Simulation summary

Calculations on the initial uptake of tricarbonyl(2,3-dimethylbutadiene)ruthenium with no inhibitor on bare Ru(0001) versus hydroxylated hexagonal La2O3(0001), with 10.0 OH per nm² (precursor partial pressure 10 Pa) with transition-state theory on r²SCAN+rVV10 (no better than guessing on published processes) (remark: this method missed its lab check on sticking probabilities; first steps on ideal surfaces, not a film's selectivity; the limits are for a further step that takes 1 s or no time; the slab has a lower form; this approach missed its lab check on selectivity; uptake on Ru(0001) may be too high) yield a lower limit of log10 of the uptake-rate ratio Ru(0001)/La2O3 at 150 °C of 4.0, a lower limit of log10 of the uptake-rate ratio Ru(0001)/La2O3 at 250 °C of 4.5, a lower limit of log10 of the uptake-rate ratio Ru(0001)/La2O3 at 350 °C of 4.8, an upper bound for the uptake rate on Ru(0001) relative to that on La2O3, as log10, at 150 °C of 5.7, an upper bound for the uptake rate on Ru(0001) relative to that on La2O3, as log10, at 250 °C of 8.6 and an upper bound for the uptake rate on Ru(0001) relative to that on La2O3, as log10, at 350 °C of 10.5.